Computed values

At the DFT (r2SCAN) level, the lanthanum rhodium silicide LaRh2Si2 (I4/mmm, tetragonal) shows a net moment of 0.00 μB/atom.

At the hybrid DFT (HSE06) level, ordered Mg0.125Cd0.875O (Fm-3m, cubic) shows a net moment of 0.00 μB/atom.

Measurements on Ni0.8Mn0.2 (alloy) find a saturation moment per atom of 0.43 μB (96 K, at elevated temperature, not extrapolated to 0 K, magnetization). At the DFT (r2SCAN) level, intermetallic MnNi4 (I4/m, tetragonal) shows a net moment of 1.29 μB/atom.

At the DFT (r2SCAN) level, the lanthanum iron iridium silicide La4Fe3IrSi4 (P-4m2, tetragonal) shows a net moment of 0.01 μB/atom.

According to r2SCAN+rVV10, the cesium dysprosium zinc telluride CsDyZnTe3 (Cmcm, orthorhombic) (remark: 4f moments left out) has a net moment of 0.00 μB/atom.

According to DFT (r2SCAN), intermetallic Ca4MgPb3 (Im-3m, cubic) has a net moment of 0.00 μB/atom.

According to DFT (r2SCAN), intermetallic Hf3Sn (P63/mmc, hexagonal) has a net moment of 0.00 μB/atom.

At the r2SCAN+U level, CaAl2(PO4)2F2 (C2, monoclinic) shows a net moment of 0.00 μB/atom.